Calculated properties

The (11-20) surface of YLuAsBi (R3m) (4.2 Å film) was studied in PBE, where its surface energy equals 0.84 J/m². a (010)-oriented NiPtSi$_2$ surface (Pmc2$_1$, orthorhombic) (5.8 Å thick film) was studied in r2SCAN, where its surface energy equals 2.14 J/m². The (100) surface of TiSi (Cmmm) (7.2 Å film) was studied in r2SCAN+rVV10, where its surface energy equals 1.80 J/m². a (11$\bar{2}$0)-oriented BaHfSbBi surface (R3m, rhombohedral) (6.6 Å thick film) was studied in PBE, where its surface energy equals 0.61 J/m². Within PBEsol, a (11$\bar{2}$0)-oriented dicalcium nitride surface (R$\bar{3}$m, rhombohedral) (5.3 Å thick film) is found to have a surface energy of 0.95 J/m². a (0001)-oriented Ga$_2$InAu$_2$ surface (P6$_3$/mmc, hexagonal) (19.3 Å thick film) was studied in r2SCAN, where its surface energy equals 0.81 J/m². a (0001)-oriented trigonal tellurium surface (P3$_1$21, trigonal) (13.9 Å thick film) was studied in PBE, where its surface energy equals 0.47 J/m². Within PET-OMAD-S (machine-learned potential), a (010)-oriented HgP$_4$ surface (P2$_1$/c, monoclinic) (15.6 Å thick film) is found to have a surface energy of 0.61 J/m². a (100)-oriented NiTiSi$_2$ surface (Pmn2$_1$, orthorhombic) (5.7 Å thick film) was studied in PET-MAD-S 1.6 (machine-learned potential), where its surface energy equals 1.61 J/m². a (11$\bar{2}$0)-oriented Zn$_2$Cd$_2$S$_3$Te surface (P3m1, trigonal) (4.0 Å thick film) was studied in r2SCAN (remark: doubtful: it includes the strain energy of another functional's geometry), where its surface energy equals 0.20 J/m². Within PBEsol+D3, a (110)-oriented elpasolite cesium sodium indium chloride surface (11.1 Å thick film) (remark: doubtful: it includes the strain energy of another functional's geometry) is found to have a surface energy of 0.37 J/m². The (100) surface of FeCoNi (I4mm) (3.7 Å film) was studied in LDA (remark: doubtful: it includes the strain energy of another functional's geometry), where its surface energy equals 3.25 J/m². The (100) surface of Ti4NbN5 (I4/m) (6.8 Å film) was studied in PET-MAD-S 1.6 (machine-learned potential), where its surface energy equals 1.84 J/m². Within PET-MAD-S 1.6 (machine-learned potential), the (110) surface of Heusler LiPd2Ge (Fm-3m) (10.6 Å film) is found to have a surface energy of 0.88 J/m². Within PBE, a (001)-oriented AgTi$_2$ surface (I4/mmm, tetragonal) (6.0 Å thick film) is found to have a surface energy of 2.73 J/m². The (100) surface of Ta2NbAl9 (C2/m) (8.5 Å film) was studied in WC (remark: doubtful: it includes the strain energy of another functional's geometry), where its surface energy equals 2.51 J/m².